A Ga atom (in C2H5Ga; bonded to C, and to 3 Ir of the surface) of reacted GaEt3 (split into C2H5Ga (on Ir) and 2 × C2H5 (on Ir)) on adsorbate-free Ir (111) facet (coverage 0.98 × 10¹⁴ cm⁻²) was studied in PBEsol ΔSCF on r2SCAN+rVV10 geometries (remark: its lab check passed, but had no case like this; its calibration, in a metal, may not carry over; other products may be lower), where its core-level Ga 2p3/2 binding energy (from the Fermi level, calibrated to one measured line) equals 1116.07 eV.
Within r2SCAN ΔSCF on r2SCAN+rVV10 geometries, a Ga atom (bonded to 3 Br, and to O of the surface) of intact adsorbed GaBr3 on hydroxylated α-Al2O3(0001), with 15.3 bridging OH per nm² (coverage 0.73 per nm²) (remark: its lab check passed, but had no case like this; its calibration, in a metal, may not carry over) is found to have a core-level Ga 2p3/2 binding energy (from the vacuum level of the adsorbate-free surface, calibrated to one measured line) of 1123.09 eV.
Within r2SCAN ΔSCF on r2SCAN+rVV10 geometries, a surface Ga atom (bonded to 3 As, and to F of the adsorbate; 0.3 Å below the adsorbate-free surface's top heavy atom; one of 4 alike) beside reacted SF6 (split into F3S (with no bond to the surface) and 3 × F (on Ga)) on clean GaAs(110) surface (coverage 0.74 × 10¹⁴ cm⁻²) (remark: its lab check passed, but had no case like this; its calibration, in a metal, may not carry over; other products may be lower) is found to have a core-level Ga 2p3/2 binding energy (from the vacuum level of the adsorbate-free surface, calibrated to one measured line) of 1122.20 eV.